Simulation summary

When a (114)-oriented MnPd3Zn12 surface in P4/mmm is calculated with DFT (PBEsol), the surface formation energy is 1.2 J/m2.
We ran r2SCAN meta-GGA on a (110)-oriented chalcopyrite magnesium silicon arsenide surface in I-42d and found that its surface formation energy is 0.7 J/m2.
When Y3SiTe2 in Immm is calculated with r2SCAN+rVV10, the E_f is -1.4 eV atom⁻¹.
We ran r2SCAN+rVV10 on CsK2PrSb2O6 in P-3m1 and found that its volume is 21 A^3/atom.
We ran r2SCAN+U on Rb2Mn(HPO4)(H2PO4)F2 in P21 and found that its shear modulus is 20 GPa and its Young's modulus is 50 GPa.
When Cr5B2P in I4/mcm is calculated with DFT (PBEsol), the volume is 10 A^3/atom.
When melilite-type Ca2CoSi2O7 is calculated with r2SCANh, the r2SCANh band gap is 3.80 eV and the Eg,dir − Eg (r2SCANh) is 0.05 eV.
We ran r2SCAN+rVV10 on K4BaSb2 in R-3m and found that its crystal density is 3.18 g/cm^3, its energy relative to competing phases is 60 meV per atom and its cohesive energy per atom is 2.34 eV atom⁻¹.